free-standing (100) slab of nonpolar orthorhombic (Pbcn) ZrO₂ with 6 cation layers, hkl in the 5.0 × 5.6 × 5.2 Å cell setting, 1 H₂O/29 Å² adsorbed on each face / LDA on r2SCAN+rVV10 geometries (remark: the same calculation in r2SCAN+rVV10 missed its lab check; the Pbcn crystal isn't quite a minimum; the bare film is only metastable) / energy change from the bare film (per H2O taken up, negative if favorable): -2.500 eV
H-capped Si(111) (every first-layer Si bearing a single H), ordered monolayer of the alkene C9H10 (Si-H* + R-CH=CH2 → Si-CH2CH2R*, R = benzyl) / r2SCAN+rVV10 on rev-vdW-DF2 geometries (remark: this kind of calculation missed its lab check) / packing density with the lowest energy per molecule (out of 3.13, 3.91 and 5.21): 3.91 molecules/nm²
surface reaction between adsorbed Ru(acac)3 and O yielding Ru(acac)2* and CH₃C(O)₂CHC(CH₃)O* at Ru(10-11), acac: acetylacetonate / harmonic transition-state theory on rev-vdW-DF2 (remark: this method missed its lab check on barriers; the saddle is only one stage's, and another may be higher; the barrier may be far too high, as the path may not begin at the reactant's lowest pose; DFT didn't follow the whole path) / log10 of the backward rate constant in s⁻¹ (300 °C, per site at unit coverages): -1.9
alpha-quartz SiO2 (P3221), Na on Si's site, with the pure elements as reservoirs / HSE06 (remark: not checked against measurements) / formation energy with Fermi level at valence band top (charge 0): 11.58 eV
(110) MgF₂ surface, ligand transfer F* + AlCl(CH3)2 → CH3* + AlFCl(CH3), which hands CH3 to a top Mg atom (originally bonded to 5 F), periodic surface cell, 1.58 nm² in area / r2SCAN+rVV10 (remark: not checked against measurements; the product has a lower form) / reaction energy (from the separated reactants to the separated products): 2.04 eV / desorption energy of the gaseous product: 2.75 eV
Ag/Au(111) (single adatom, 1.5% biaxial tensile strain) / PBEsol (remark: not checked against measurements) / hopping diffusion barrier in the easiest direction: 0.105 eV
missing oxygen atom near the interface of o-HfO₂(100) on a-SiO₂, 0.3 Å into orthorhombic HfO₂ from interface 2, site bonded to 2 Hf + 1 Si / HISS (remark: one site in one model; the defect moves or rebonds away from this site; not converged with the cell's size; the same calculation in HSE06 missed its lab check) / transition level above valence band of orthorhombic HfO2 (+2/0): 4.51 eV
Al₃Ni₂ (P-3m1), Sb_Ni, Δμ_i ≤ 0 and vacancy E_f ≥ 0 as the only bounds on the rich limits, no limits from other compounds / RPBE on r2SCAN geometries (remark: not checked against measurements; may not be converged with the cell's size) / solution energy (Ni-rich, Sb from bulk Sb): 3.37 eV / solution energy (Al-rich, Sb from bulk Sb): 1.88 eV
amorphous Ga-Zn oxide (Ga:Zn = 1:5), O atom (bonded to 1 Ga and 2 Zn; 3.69 Å from the defect) at an O vacancy holding one H (charge +1; as H on metal; the missing O was bonded to 5 Zn; nearest metals Zn at 1.9 Å, Zn at 2.3 Å, Zn at 2.3 Å, Zn at 2.4 Å and Zn at 2.7 Å) / LAK on r2SCAN geometries (remark: such values missed their lab check; a learned potential made the glass) / quadrupole coupling C_Q of ¹⁷O: 3.98 MHz
the first transition state in the aqueous cleavage of the Sn-O bond of Sn(CH3)2(OH)-OSn(OH)2CH3 (a cluster model of a tin-oxo resist) by HF2⁻, 3 further explicit waters, etchant at 1 mol/L, a path on which the metal first binds the new group; at this point: Sn-F forms and H transfer / ωB97M-V/SMD//B3LYP-D4 / Sn-O Wiberg bond order (bond to the leaving group): 0.62 / intrinsic atomic orbital charge on the central Sn: 1.71 e / intrinsic atomic orbital charge on the leaving O: -1.01 e / Sn-F Wiberg bond order (forming bond): 0.07
rutile GeO2 (P42/mnm), W on Ge's site, charge +1, spin 1/2, about D2h symmetry, nucleus: O with 2 Ge at 1.89 to 1.94 Å and 1 W at 1.94 Å, 1.94 Å from the atom with the most spin, mean of 4 alike / r2SCAN on HSE06 geometries (remark: in a test radical the isotropic part was over 25% off the all-electron value) / isotropic ¹⁷O hyperfine coupling a: -0.51 MHz / axial ¹⁷O hyperfine coupling b (A∥ = a + 2b): -2.52 MHz
amorphous indium zinc oxide with an atomic In:Zn ratio of 2:1, O atom (bonded to 3 In; 2.87 Å from the defect) at an O vacancy (charge +2; the missing O was bonded to 4 In; nearest metals In at 2.4 Å, In at 2.5 Å, In at 2.5 Å, In at 2.7 Å and Zn at 3.5 Å) / r²SCAN (remark: such values missed their lab check; a learned potential made the glass) / quadrupole coupling C_Q of ¹⁷O: 5.54 MHz / field-gradient asymmetry η: 0.15
sapphire (Al₂O₃), C_O–Hf_Al complex, charge +1, atom: O with 3 Al at 1.81 to 2.12 Å and 1 Hf at 1.97 Å, 2.0 Å from the defect / HSE06 ΔSCF on r2SCAN geometries (remark: such values missed their lab check) / core-level O 1s binding-energy shift (relative to the perfect crystal): 0.32 eV
polar Pca2₁ phase of Hf₀.₅Zr₀.₅O₂ with 6.25 cat.% Ba and compensating vacancies on 3.12% of O sites, film orientation (001), 0% biaxial strain, Hf₁₅Zr₁₅Ba₂O₆₂ simulation cell, one quasi-random structure / LDA (remark: not checked against measurements) / computed band gap (counting any defect levels): 3.7 eV
monoclinic HfO₂, Ba_Hf–Ta_Hf complex, charge 0, spin 1/2, about C1 symmetry, nucleus: Hf with 7 O at 2.03 to 2.23 Å, 2.16 Å from the atom with the most spin / r2SCAN on HSE06 geometries (remark: this charge is never the stable one) / net spin on the atom (in its Voronoi cell): -0.007 electrons
Si₃N₄ (amorphous, rearranged, with NH₂ and NH), one impact of a neutral 5 eV Cl atom, incident at 90° to the surface plane, undeflected path 1.12 Å from N and 0.41 Å from Si, respectively 4.2 and 5.2 Å beneath the highest host atom, depth positive below that atom, target temperature 0 K / r2SCAN molecular dynamics (remark: one trajectory, not a mean; a learned potential made the glass) / gain in potential energy (at 74.8 fs): 1.29 eV / gain in potential energy (at 85.3 fs): 2.50 eV / gain in potential energy (at 131.8 fs): 1.98 eV / gain in potential energy (at 182.8 fs): 1.12 eV / gain in potential energy (at 253.3 fs): 0.72 eV / gain in potential energy (at 310.3 fs): 0.55 eV